DFT results

Calculations on the gas-phase ligand exchange ScCl3 + Si(CH3)3(N(CH3)2) → Sc(N(CH3)2)Cl2 + SiCl(CH3)3 with ωB97X-D3(BJ) yield a ΔS‡(298 K, 1 bar) relative to separated reactants on the singlet surface of -204.6 J/(mol K) and a ZPE contribution to ΔH‡ relative to the separated reactants on the singlet surface of 7.4 kJ/mol. Calculations on a Ti atom (bonded to 4 N, and to 2 Si of the surface) of intact adsorbed Ti(NMe2)4 on pristine (001) facet of C54-type TiSi$_{2}$ (coverage 0.64 per nm²) with RPBE ΔSCF on r2SCAN+rVV10 geometries (remark: not checked against measurements; the thin slab distorts; the surface is metastable, as it has a lower form; partly dissociated, with a bond stretched by over 18%; less sure for a transition metal in a compound) yield a core-level Ti 2p3/2 binding-energy shift (relative to Ti bonded to 4 N in gaseous Ti(NMe2)4, after adding the adsorbate-free surface's work function) of -1.75 eV. Calculations on the earliest intermediate in the water-only aqueous cleavage of the Si-N linkage of the silicon nitride cluster model Si(OH)$_{3}$-NHSiH$_{3}$ (4 further explicit waters, in pure water, associative path; at this point: adduct) with ωB97M-V/SMD//B3LYP-D4 yield a bond order (Wiberg) of the Si–N linkage to the departing fragment of 0.41, an IAO atomic charge at the Si centre of 1.82 e and a leaving N atom charge (IAO) of -0.94 e. Calculations on Rh(100): cyclo[CCHCHCHCHCH]* → cyclo[CCCHCHCHCH]* + H* with optB88-vdW//rev-vdW-DF2 (remark: not checked against measurements) yield a reaction energy with each species adsorbed separately of -0.08 eV. Calculations on the reaction InMe3 → InMe2* + Me* (dissociative adsorption) on unpassivated InAs(110) surface (1.57 nm² cell) with HSE06-D3(BJ)//r2SCAN+rVV10 (remark: not checked against measurements) yield an adsorption energy prior to reaction, negative for binding of -1.38 eV and a reaction energy relative to the separated reactants of -1.72 eV. Calculations on the gas-phase dissociative ionization e⁻ + LaCl2(OEt) → LaCl(OEt) + Cl⁺ + 2 e⁻ with B2GP-PLYP-D3(BJ)//ωB97X-D3(BJ) (remark: not checked against measurements) yield a 0 K thermochemical threshold energy of 18.13 eV. With r2SCAN on r2SCAN+rVV10 geometries, we obtain for a surface O atom (bonded to 4 Mg, and to Mo of the adsorbate; 0.5 Å above the adsorbate-free surface's top heavy atom) beside intact adsorbed MoF6 on pristine MgO (100) facet (coverage 0.71 per nm²) (remark: a bond of the surface opens; less sure, as electrons probably drifted into a level that the hole pulls down) a final-state partial charge on O from Bader analysis, including the charge of the core hole of -0.83 e. With HSE06 on r2SCAN+rVV10 geometries, we obtain for wurtzite AlN co-doped with 12.5% Mg and 12.5% Hf on the cation sublattice, with the dopants restricted to every other basal plane (stress-free, Al36Mg6Hf6N48 cell, uniform polarization reversal through the layered hexagonal structure) (remark: not checked against measurements) a ferroelectric switching barrier of 139.9 meV per formula unit.